Simulation summary

formula & symmetry & theory & formation energy from the elements [eV/atom] \\
\hline
Cu2Te2Se & P-1, No. 2 & r2SCAN & -0.01 \\